compound & space group & case & theory & remark & defect formation energy ΔH$_D$,q (q = +4, E$_F$ = E$_V$) [eV] & defect formation energy ΔH$_D$,q (q = +3, E$_F$ = E$_V$) [eV] & defect formation energy ΔH$_D$,q (q = +2, E$_F$ = E$_V$) [eV] & defect formation energy ΔH$_D$,q (q = +1, E$_F$ = E$_V$) [eV] & defect formation energy ΔH$_D$,q (q = 0, E$_F$ = E$_V$) [eV] & defect formation energy ΔH$_D$,q (q = -1, E$_F$ = E$_V$) [eV] \\
\hline
rhombohedral BaTiO3 & R3m & Ir on Ti's site, in the growth that favours it most, with chemical potentials relative to the elements of 0 eV for Ir and -7.78 eV for Ti & r2SCAN with HSE06 band edges & not checked against measurements & -4.60 & -4.13 & -3.36 & -1.61 & 0.32 & 2.26 \\